{"formula": "orthorhombic CuNb2O6", "case": "(001) surface, outermost layer O, subsurface O and O", "xc": "DFT (r2SCAN)", "outer atoms move out from slab middle (O) [Å]": -0.04}
{"formula": "La2O3", "case": "interstitial B diffusion, hexagonal, -1 charge state, unpaired electrons: 2", "xc": "RPA+ on HSE06's orbitals", "remark": "If the spin changes on the way, to 0 unpaired electrons, the barrier in r2SCAN could be as low as 1.32 eV; If the spin changes on the way, to 0 unpaired electrons, the barrier in HSE06 could be as low as 1.39 eV; this method missed its lab check", "migration barrier (within the (0 0 1) plane) [eV]": 1.78}
{"formula": "IrLa3", "sg": "Pnma, orthorhombic", "case": "neutral V_Ir, μ_Ir at the Ir-rich limit", "xc": "DFT (r2SCAN)", "unrelaxed formation energy [eV]": 2.56, "change of net moment [μB]": -0.5}
{"formula": "AgInSeTe", "sg": "Cc, monoclinic", "case": "V_In", "xc": "r2SCAN+rVV10 with HSE06 band edges", "unpaired electrons (charge +1)": 0.00, "unpaired electrons (charge 0)": 1, "unpaired electrons (charge -1)": 0.00, "unpaired electrons (charge -2)": 1}
{"formula": "GaO6Y3", "sg": "Cmc2_1, orthorhombic", "case": "migration of the Y vacancy, ion charge: 3, path: the easiest", "xc": "r2SCAN on a learned potential's paths", "migration barrier [eV]": 1.84}
{"formula": "Ba2InIrO6", "sg": "Fm-3m, cubic", "case": "(110) surface, outermost layer 2 O, subsurface Ba2InIrO2", "xc": "DFT (r2SCAN)", "outer atoms move out from slab middle (O) [Å]": -0.16}
{"formula": "SSeZn2", "sg": "R3m, rhombohedral", "case": "Se_Zn, 3a (0, 0, 0), allowed μ_i giving the lowest defect ΔH_f", "xc": "r2SCAN with HSE06 band edges", "remark": "further charges may be stable", "formation energy with Fermi level in mid gap [eV]": 2.08}
{"formula": "MnO15P5", "sg": "P2_1/m, monoclinic", "xc": "r2SCAN+U+rVV10", "exfoliation energy [meV/Å²]": 17.7, "exfoliation energy [meV/atom]": 28, "layer ionisation energy [eV]": 9.70, "layer electron affinity [eV]": 8.48}
{"formula": "ILi2O6Sc", "sg": "R3, rhombohedral", "case": "O_i, μ_i fixed by the host's decomposition phases", "xc": "r2SCAN with HSE06 band edges", "formation energy with Fermi level in mid gap [eV]": 2.53}
{"formula": "S3Sr", "sg": "P-42_1m, tetragonal", "case": "Br_S, reduced coordinates (0.18, 0.68, 0.47), position 4e", "xc": "r2SCAN with HSE06 band edges", "transition level above valence band (+1/0) [eV]": 0.77, "transition level below conduction band (+1/0) [eV]": 1.82, "transition level above valence band (0/-1) [eV]": 1.40, "transition level below conduction band (0/-1) [eV]": 1.18}
{"formula": "Cd4Se3Te", "sg": "P-43m, cubic", "case": "(210) surface, outermost layer half a layer of Se, subsurface Cd, from the bulk band edges", "xc": "r2SCAN+rVV10", "electron affinity [eV]": 5.30}
{"formula": "PtRh3Y2", "sg": "R-3m, rhombohedral", "case": "(01-12) surface, outermost layer 2 Rh, subsurface Y", "xc": "DFT (r2SCAN)", "work function [eV]": 4.28}
{"formula": "CdSiAsP", "sg": "Cc", "xc": "r2SCAN with HSE06 band edges", "p type limit above valence band [eV]": -0.17, "n type limit below conduction band [eV]": 0.13}
{"formula": "rutile O2Sn", "sg": "P4_2/mnm, tetragonal", "case": "small electron polaron", "xc": "DFT (r2SCAN)", "remark": "no self-trapped carrier was found", "trapping energy [eV]": 0.00}
{"formula": "Br4OW", "sg": "I4, tetragonal", "case": "Tb_W", "xc": "hybrid DFT (HSE06)", "remark": "further charges may be stable; 4f levels left out", "transition level above valence band (0/-1) [eV]": 0.22, "transition level below conduction band (0/-1) [eV]": 1.58, "transition level above valence band (-1/-2) [eV]": 1.70, "transition level below conduction band (-1/-2) [eV]": 0.10}
{"formula": "Mn3Si", "sg": "Pmmn, orthorhombic", "case": "(010) surface, outermost layer half a layer of MnSi, subsurface 2 Mn", "xc": "DFT (r2SCAN)", "work function [eV]": 4.26}